Calculated properties

Formula, Space group, System, Theory, Remark, Result, experiment
altaite (lead(II) telluride), -, "point defect Mn_Pb, site fraction 1/16", PBEsol+DMFT, -, largest lasting moment of a d shell in the paramagnet 4.850 μB; largest instantaneous moment of a d shell 4.866 μB, -
Nb5Fe, C2/m, -, r2SCAN, -, bulk modulus 167 GPa, -
Be2Ru, P6_3/mmc, "(10-10) facet, 11.2 Å thick film", HSE06, doubtful: it includes the strain energy of another functional's geometry, surface energy 3.10 J/m2, -
Cd2Zn3S3Se2, Cm, "point defect V_S^{×} (next to 1 Cd and 3 Zn), 30-site supercell, all Δμ = 0 relative to the elemental phases", HSE06, doubtful: it includes the strain energy of another functional's geometry, formation energy 3.41 eV, -
Zr4CoPt, I422, "(100) surface, 13.0 Å film", SOGGA, -, density of states within about 0.2 eV of the Fermi level 1.276 states/eV per atom, -
Ca2Pd3Bi, R-3m, -, mBEEF, -, density of states within about 0.4 eV of the Fermi level 0.439 states/eV per atom, -
CrAl3, P6_3/mmc, "(0001) facet, 4.5 Å thick film", r2SCAN, doubtful, orbital moment of the most magnetic element -0.006 μB, -
cubic perovskite strontium ferrate(IV), Pm-3m, -, r²SCAN+rVV10, -, largest spin moment on one atom 3.256 μB, "ordered moment = 2.7 μB (cubic perovskite, for Fe, 77 K, stoichiometric, helical order)"